DFT results

formula & symmetry & system & functional & remark & result \\
\hline
orthorhombic Cs3Rb3Cl3IBr2 & Cmm2, orthorhombic & neutral Rb_i defect, 36-atom cell, from the pure elements & PET-OMat-S+D3(BJ) (machine-learned potential) & - & E_f 1.4 eV \\
orthorhombic intermetallic TiTa(0 1 0) slab & Cmmm, orthorhombic & 13.9 Å film & MACE-MPA-0 (machine-learned potential) & - & surface energy 1.8 J/m2 \\
triclinic Ga2Al2SiGeO10 & P1, triclinic & - & PBEsol & - & theoretical bandgap energy 3.2 eV \\
MnFePdNi & Pmm2 & (110) surface, 4.3 Å film & PBEsol & - & average distance from each atom to its closest neighbor 2.408 Å; vertical distance between the film's topmost and bottommost nuclei 2.406 Å; minimum interatomic distance 2.323 Å \\
B1 YbTe(0 0 1) slab & - & 15.6 Å film & r²SCAN+D4 & 4f levels left out & CBM depth below vacuum 3.1 eV \\
rhombohedral Li16Nb2N8O & R-3, rhombohedral & neutral V_N defect (site 1 of 2), 27-atom cell, from the pure elements & r2SCAN & doubtful: it includes the strain energy of another functional's geometry & E_f 4.7 eV \\
ε-In2S3(10-11) slab & - & 11.0 Å film & PBE & - & surface energy 0.3 J/m2 \\
tetragonal Ge5C(1 0 0) slab & I-4m2, tetragonal & 3.7 Å film, hydrogen-capped & PBEsol & - & CBM depth below vacuum 3.7 eV \\
trigonal In2SeS & P-3m1, trigonal & - & PBE+D3(BJ) & - & average electron effective mass 0.10 m0 \\
cubic Cd(1 1 1) slab & Fm-3m, cubic & 22.7 Å film & PBE & doubtful: the k-mesh, or the interpolation on it, may be too coarse & D(E) averaged from about 0.2 eV below to about 0.2 eV above E_F 0.304 states/eV per atom \\
TaNi3 & Pmmn & (100) surface, 6.4 Å film & PET-OMat-S (machine-learned potential) & - & surface energy 2.3 J/m2 \\
trigonal PbSi2Ge3 & P3m1, trigonal & - & PBE & - & D(E) averaged from about 0.4 eV below to about 0.4 eV above E_F 0.159 states/eV per atom \\